Simulation summary

α-cristobalite SiO2(101) with 4.9 Q3 silanols per nm², etch step (*NH)(*O)2SiF + H2O(g) → (*O)2SiF(OH)···*NH2 (H2O adding across the Si-N back bond; NH in place of one of the site's O neighbours), 1.63 nm² cell; HSE06-D3(BJ)//r²SCAN+rVV10 (remark: not checked against measurements); energy of adsorption before the reaction step (negative if bound) -0.65 eV; energy of the product relative to the separated reactants -0.12 eV
β-Si3N4(0001) terminated with 6.0 NH2 and 6.0 NH groups per nm², reaction N-H* + Ti(OMe)4 → N-Ti(OMe)3* + MeOH (first ligand exchange), 1.50 nm² cell; HSE06-D3(BJ)//r²SCAN+rVV10 with a ωB97M-V cluster correction (remark: not checked against measurements); energy change on reactant adsorption (adsorbed minus separated) -0.97 eV; reaction energy after byproduct desorption, relative to the separated reactants -0.09 eV; net energy change for adsorption plus surface reaction, starting from separated reactants and excluding product desorption -0.61 eV; energy change on desorption of the product molecule (adsorbed → gas) 0.52 eV
hydrogen-terminated germanium (110) with one Ge-H bond per top-layer atom, etch step (*Ge)(*GeH)2Ge• + PF5(g) → (*Ge)(*GeH)2GeF + PF4(g) (the dangling bond taking F from PF5), 1.36 nm² cell; HSE06-D3(BJ)//r²SCAN+rVV10 (remark: not checked against measurements; a state is metallic, and so sensitive to the k-mesh; its electronic state is in doubt); energy change on adsorption of the intact reactant (negative if bound) -0.05 eV
Si(111):H, reaction Si(SiH3)4(g) + H* → Si(SiH3)3* + SiH4(g) (exchange with a surface group; the two bonds swap partners) at a surface Si atom, 1.15 nm² cell; HSE06-D3(BJ)//r²SCAN+rVV10 with a ωB97M-V cluster correction (remark: not checked against measurements); energy of adsorption before reaction, with negative values for bound states -0.50 eV; net reaction energy including product desorption, from separated reactants to separated products -0.64 eV; E_rxn with the gaseous product still adsorbed, relative to the separated reactants -0.81 eV; energy needed to release the adsorbed product into the gas phase 0.17 eV
hydroxylated α-Al2O3(0001) with 15.3 bridging OH per nm², reaction O-H* + P(NMe2)3 → O-P(NMe2)2* + HNMe2 (first ligand exchange), 1.37 nm² cell; rev-vdW-DF2//r²SCAN+rVV10 (remark: not checked against measurements); energy change on reactant adsorption (adsorbed minus separated) -0.76 eV; reaction energy after byproduct desorption, relative to the separated reactants -0.41 eV; net energy change for adsorption plus surface reaction, starting from separated reactants and excluding product desorption -0.93 eV; energy change on desorption of the product molecule (adsorbed → gas) 0.51 eV
Si0.5Ge0.5(100), with OH on each dimer's Si and H on its Ge, on alternate sides of the row, etch step (*GeH)(*Si)2Si(OH) + HBr(g) → (*GeH)(*Si)2SiBr + H2O(g) (HBr replacing OH), at the Si that starts bonded to O at 1.66, Si at 2.35, Si at 2.36 and Ge at 2.47 Å, whose 1.66 Å bond breaks, 1.22 nm² cell; rev-vdW-DF2//r²SCAN+rVV10 (remark: not checked against measurements; one random arrangement of the alloy); energy change on adsorption of the intact reactant (negative if bound) -0.45 eV; reaction energy ΔE_r (free reactants → free products) -0.35 eV; energy of reaction from infinitely separated reactants to surface-bound products prior to desorption -0.72 eV; energy required to desorb the volatile reaction product 0.37 eV